gas-phase ion-pair formation e⁻ + Ti(MeCp)I3 → TiI3⁻ + MeCp⁺ + e⁻ | ωB97M-V//ωB97X-D3(BJ) (remark: not checked against measurements; far from the other functionals; the double hybrid and the other functionals disagree; a ground state's spin is unsure) | Eth (thermochemical, 0 K): 8.33 eV
tetragonal P4mm KNbO₃(001) ferroelectric capacitor with Rh(001) electrodes under short-circuit boundary conditions, 17 cation planes thick, ending in NbO2, fcc Rh strained to fit the film, abrupt single-domain model | RPBE on r2SCAN+rVV10 geometries (remark: not checked against measurements; sensitive to the k-mesh; carriers spilled into the film in r2SCAN+rVV10, so barriers and fields reflect a pinned band edge, not the interface) | out-of-plane electric field Ez inside the film (negative if antiparallel to P): -1.8 MV/cm
amorphous Ga-Zn mixed oxide with a molar Ga-to-Zn ratio of 1:5, Zn atom (bonded to 4 O; 3.75 Å from the defect) at an O vacancy (charge +2; the missing O was bonded to 4 Zn; nearest metals Zn at 2.4 Å, Zn at 2.5 Å, Zn at 2.5 Å, Zn at 2.7 Å and Zn at 3.6 Å) | HSE06 on r2SCAN geometries (remark: such values missed their lab check; a learned potential made the glass) | ⁶⁷Zn quadrupole coupling constant (C_Q): 29.9 MHz
non-crystalline In₂O₃, O atom (bonded to 3 In; 2.41 Å from the defect) at an O vacancy (charge +2; the missing O was bonded to 4 In; nearest metals In at 2.1 Å, In at 2.2 Å, In at 2.3 Å, In at 2.7 Å and In at 3.5 Å) | r²SCAN (remark: not checked against measurements; a learned potential made the glass; the structure isn't a minimum in HSE06; includes a lasting rearrangement of the glass; without the cell's charged background, about 0.2 eV higher per unit of positive charge; with the core hole its sign may differ) | O 1s XPS binding energy shift (initial-state approximation) referenced to the mean of all O sites in the defect-free film: -0.33 eV | initial-state ΔBE(O 1s) vs. the same atom without the defect: 0.60 eV
the gas-phase reaction MoH2Cp2 + HOSiH2OSiH2OH → MoH(OSiH2OSiH2OH)Cp2 + H2, path: proton relay through the neighboring OH; second reactant: a molecular model of a pair of neighbouring silanols; surface modeled: silica | ωB97M-V//ωB97X-D3(BJ) (remark: not checked against measurements; the direct proton transfer may be lower) | enthalpic barrier at 298 K from infinitely separated reactants along the singlet reaction path: 153.5 kJ/mol
Si₃N₄ (amorphous, 4.3 NH₂ + 4.3 NH per nm²), Hf atom (in Cl3Hf; bonded to 3 Cl, and to 3 N of the surface) of the adsorbed product of the step N-H* + HfCl4 → N-HfCl3* + HCl, coverage 0.86 per nm² | r2SCAN ΔSCF on r2SCAN+rVV10 geometries (remark: its lab check passed, but had no case like this; one small patch, and a learned potential made the glass; the surface is metastable, as it has a lower form; its calibration, in a metal, may not carry over; the product may have lower forms; less sure, as electrons probably drifted into a level that the hole pulls down; less sure for a transition metal in a compound) | Hf 4f7/2 core ionization energy (relative to the vacuum level of the surface with no adsorbate, calibrated using one experimental peak): 20.84 eV
gaseous hfac, name: the neutral radical of the hexafluoroacetylacetonato ligand | ωB97M-V//ωB97X-D3(BJ) (remark: not checked against measurements) | first vertical ionization energy: 11.29 eV | vertical electron affinity EA_v: 3.68 eV | E(neutral) − E(anion) at the anion's equilibrium geometry: 4.32 eV
reaction SiCl₂Br₂(g) + e⁻ → SiCl₂Br⁺(g) + Br(g) + 2e⁻ | CCSD(T)//ωB97X-D3(BJ) (remark: not checked against measurements) | Eth (thermochemical, 0 K): 11.59 eV